Compound & Space group & Theory & Field gradient Vzz (Sr) [×10²¹ V/m²] & Field gradient's asymmetry (Sr) & Quadrupole coupling size (Sr) [MHz] & Highest NQR line (Sr) [MHz] & Field gradient Vzz (Cu) [×10²¹ V/m²] & Field gradient's asymmetry (Cu) \\
\hline
SrMg5Cu2 & Immm, #71 & DFT (r2SCAN) & 4.84 & 0.10 & 35.7 & 5.94 & -0.75 & 0.69 \\